| Compound | Space group | Method | Average distance from the In site to its 6 nearest neighbors [Å] |
|---|---|---|---|
| monoclinic InSb3S2Se2Te2 | Cm, monoclinic | r²SCAN+D3(BJ) | 2.780 |
| monoclinic ScInSe3 | P21/m, monoclinic | DFT-PBEsol | 2.806 |
| monoclinic Rb2LaInO4 | P2/m, monoclinic | DFT (r2SCAN) | 2.296 |